Calculated properties

trigonal Mg3P2 (magnesium phosphide) in P-3m1, No. 164 / GGA-PBE / θD from the mean sound velocity: 435.6 K
GeSiO4 in C2, -0.8% biaxial strain in the (001) plane / LDA / energy relative to the unstrained structure: 0.610 meV per atom / avg. in-plane stress (+ = tension): -0.503 GPa
Pb2MgF6 in P-3m1 / LDA (VWN) / calculated band-gap energy: 4.4 eV
orthorhombic HfSi2Ti in Pmc2_1, No. 26, (001) biaxial strain, ε = +4.5% / GGA-PBE / electronic DOS in a window of about ±0.4 eV centered on the Fermi energy: 0.361 states/eV per atom
orthorhombic O6Si2Zr in C222, No. 21 / RPBE / heat of formation: -2.7 eV/atom
trigonal HgS2Zn in P3m1, No. 156 / GGA-PBE / softest optical mode frequency at q = 0 (negative if unstable): 69.40 cm-1
Ge5C in P-62m / GGA-PBE / atomic volume: 19 Å³/atom
tetragonal Pb2ZrTiO6 (PZT 50/50) in I4mm, No. 107, (001) biaxial strain, ε = -0.8% / GGA-PBEsol / atomic volume: 13 Å³/atom
MgCo6Ge3Si3 in P-6m2, at 3 GPa / rSCAN / electronic DOS in a window of about ±0.4 eV centered on the Fermi energy: 0.428 states/eV per atom
tetragonal AsBiGa2 in P-4m2, No. 115 / HSE06+D3(BJ) / calculated band-gap energy: 0.0 eV
hexagonal RbC8 (rubidium graphite) in P6/mmm, No. 191 / GGA-PBE / electronic DOS in a window of about ±0.2 eV centered on the Fermi energy: 0.240 states/eV per atom
Ga2Al3P3As2 in R3m, +2.25% uniaxial strain along [0001] / GFN1-xTB (tight binding) / atomic volume: 22 Å³/atom
tetragonal C2Ge3Pb5 in I-4m2, No. 119 / r²SCAN (remark: doubtful: it includes the strain energy of another functional's geometry) / heat of formation: 0.8 eV/atom
orthorhombic MoN6Ta5 in Pmm2, No. 25 / PET-OMAD-S (machine-learned potential) / atomic volume: 11 Å³/atom
tetragonal Al5As4P in I-4, No. 82, (001) biaxial strain, ε = -4.5% / GGA-PBE (remark: without LO-TO splitting) / highest-frequency Γ mode without LO–TO splitting: 429 cm-1
Pb2SnHgTe4 in P4/mmm / PET-MAD-S 1.6 (machine-learned potential) / B0: 39 GPa